Computed values

With r2SCAN meta-GGA, we obtain for an In atom (bonded to 5 O; to 6 O without the defect; 2.52 Å from the defect) at an O vacancy (charge +2; the missing O was bonded to 1 In, 1 Ga and 1 Zn; nearest metals Zn at 2.0 Å, Ga at 2.5 Å, In at 2.5 Å, Zn at 3.2 Å and Ga at 3.6 Å) in amorphous mixed oxide of indium, gallium and zinc in the atomic proportions 4:2:3 (remark: not checked against measurements; a learned potential made the glass; without the cell's charged background, about 0.2 eV higher per unit of positive charge; with the core hole its sign may differ) a ΔE_B(In 1s, initial state) with respect to the pristine-film In average of 0.10 eV and an In 1s binding energy shift without final-state effects, relative to the same atom in the absence of the defect of 0.26 eV.

Calculations on a Mo monomer on Ir(110) with transition-state theory on r2SCAN+rVV10 with PBEsol's prefactor (remark: this method missed its lab check on barriers; the program warned about an electronic state; the slab's magnetism may be an artefact) yield a Γ_hop per path in the easiest direction at 25 °C of 0.052 s⁻¹, a Γ_hop per path in the easiest direction at 100 °C of 27 s⁻¹, a Γ_hop per path in the easiest direction at 250 °C of 33000 s⁻¹ and a Γ_hop per path in the easiest direction at 400 °C of 1.7e+06 s⁻¹.

Calculations on gaseous ZrCl3(acac) (acac: acetylacetonato) with PBE0-D3(BJ) yield a d_min(Zr-Cl), central atom to ligand of 2.347 Å, a longest Zr–Cl coordination distance at the Zr center of 2.369 Å, a d_min(Zr-O), central atom to ligand of 2.062 Å, a longest Zr–O coordination distance at the Zr center of 2.127 Å, a partial charge on the central Zr from IAO population analysis of 1.41 e and a q_Bader(Zr), central atom of 2.52 e.

With r2SCAN with semicore states, we obtain for an O atom (bonded to 2 In and 2 Zn at 2.07 to 2.10 Å) in amorphous mixed oxide of indium, gallium and zinc in the atomic proportions 2:1:2 (defect-free, quenched sample 2) (remark: such values missed their lab check; a learned potential made the glass) a ¹⁷O quadrupolar coupling constant C_Q of -1.91 MHz.